Calculated properties

[r²SCAN] monoclinic Sr2Pd2Ag3 (#12): G = 17.6 GPa, E = 48.1 GPa, transverse contraction ratio = 0.37, mass density = 7.46 g/cm3, hydrostatic bulk modulus = 61.9 GPa, elastic anisotropy (universal index) = 3.5
[r²SCAN] InVO4 (C2/m): hydrostatic bulk modulus = 108 GPa [experimental value: InVO4 (CrVO4-type, Cmcm): bulk modulus 69 GPa]
[r²SCAN] NaPuS2 (R-3m): net magnetization = 1.25 μ_B/atom
[r²SCAN+U] trigonal BaMnIrO6 (#149): dE_g/dP = -3.7 meV/GPa, theoretical change in band gap per unit volumetric strain = 0.36 eV, theoretical volume deformation potential of the minimum direct band gap = 0.10 eV, slope of ln(magnetic moment) vs. ln(volume) = 0.38, hydrostatic bulk modulus = 97.8 GPa
[r²SCAN] monoclinic Ca2PtGe (#11): average Ca Bader charge = 1.38 e, average Pt Bader charge = -1.72 e, average Ge Bader charge = -1.04 e
[r²SCAN] monoclinic WFe3Ir4 (#12): local magnetic moment on W = -0.26 μB
[r²SCAN+rVV10 shifted to the HSE06 gap] Tl2YUSe4 (P2/m): theoretical blueshift of the absorption onset from the bandgap = 0.01 eV, photon energy at which the direct absorption coefficient reaches 10 μm⁻¹ = 1.26 eV, absorption coefficient at 589 nm from direct transitions = 9.6 per μm, ideal PCE at 0.5 μm absorber thickness (direct transitions only) = 31.2 %
[r²SCAN+rVV10] monoclinic SnIrTe4 (#12): formation enthalpy = -0.25 eV/atom
[r²SCAN] tetragonal ZrIrPdZn (#119): zirconium 4d density of states at the Fermi energy per eV per zirconium atom = 0.49, iridium 5d density of states at the Fermi energy per eV per iridium atom = 0.18, palladium 4d density of states at the Fermi energy per eV per palladium atom = 0.10, zinc 3d density of states at the Fermi energy per eV per zinc atom = 0.008
[r²SCAN] tetragonal V4Ir5Al (#123): N(E_F) including spin-orbit coupling = 0.64 per eV per atom, cohesive energy with SOC = 6.05 eV/atom
[r²SCAN+rVV10] monoclinic SrHfTe3 (#12): m_e* (DOS) = 0.67 m_e, CB effective density of states at room temperature = 1.4e+19 cm^-3, energy offset of the second conduction band from the first = 0.31 eV, m_h = 0.43 m_e, DOS effective mass m*_DOS (holes) = 0.60 m_e, effective valence band density of states (300 K) = 1.2e+19 cm^-3
[r²SCAN+rVV10 shifted to the HSE06 gap] monoclinic Tl2TcI2Br4 (#12): theoretical blueshift of the absorption onset from the bandgap = 0.21 eV, photon energy at which the direct absorption coefficient reaches 10 μm⁻¹ = 2.35 eV, absorption coefficient at 589 nm from direct transitions = 0.00 per μm, ideal PCE at 0.5 μm absorber thickness (direct transitions only) = 16.8 %
[r²SCAN] Ta2NbW3 (Cmmm): theoretical band-gap energy (incl. SOC) = 0.00 eV
[r²SCAN] tetragonal Na2BaPbO4 (#121): Ba quadrupolar coupling constant C_Q (absolute value) = 20.8 MHz, highest Ba NQR frequency = 10.4 MHz, V_zz(Pb) = 7.37 ×10²¹ V/m², quadrupole asymmetry parameter for lead = 0.00, V_zz(O) = 11.8 ×10²¹ V/m², quadrupole asymmetry parameter for oxygen = 0.12
[r²SCAN] orthorhombic HfCoRhPt (#47): real part of the dielectric constant at a wavelength of 633 nm = 16, ε_2 at 633 nm = 25
[r²SCAN] hexagonal Ti5Te (#189): 400–700 nm absorption cross section per volume of a sphere in water in the small-particle limit = 11 μm²/μm³, 700–1350 nm absorption cross section per volume of a sphere in water in the small-particle limit = 4.1 μm²/μm³
[r²SCAN] VNi6Pd (P4/mmm): optical reflectivity R at 450 nm = 70 %, optical reflectivity R at 550 nm = 72 %, optical reflectivity R at 633 nm = 73 %, optical reflectivity R at 650 nm = 73 %
[r²SCAN] Sr11Ge4N6 (P4/nbm): 11 component of the elastic stiffness tensor in Voigt notation = 90.1 GPa, 12 component of the elastic stiffness tensor in Voigt notation = 30.3 GPa, 13 component of the elastic stiffness tensor in Voigt notation = 27.3 GPa, 33 component of the elastic stiffness tensor in Voigt notation = 74.7 GPa, 44 component of the elastic stiffness tensor in Voigt notation = 33.6 GPa, 66 component of the elastic stiffness tensor in Voigt notation = 42.4 GPa
[r²SCAN] YBi2O4F (P4/mmm): energy above the convex hull = 30 meV atom⁻¹, crystal binding energy relative to isolated atoms = 4.97 eV/atom, mass density = 7.94 g/cm3, E_form (SOC) = -2.242 eV/atom
[r²SCAN] monoclinic Y10Ta4O25 (#6): b-axis hole mass m_h,b = 4.0 m_e, m_h* (∥ a) = 4.9 m_e
[r²SCAN+rVV10] KBiGa2I6 (R3): Bi quadrupolar coupling constant C_Q (absolute value) = 6.17 MHz, highest Bi NQR frequency = 1.03 MHz
[r²SCAN] tetragonal LiMgZnF6 (#102): formation enthalpy = -2.81 eV/atom
[r²SCAN] orthorhombic NaNp2F9 (#62): formation enthalpy = -3.87 eV/atom
[r²SCAN] BaCaSn3 (P42/mmc): electronic DOS at the Fermi energy = 0.33 per eV per atom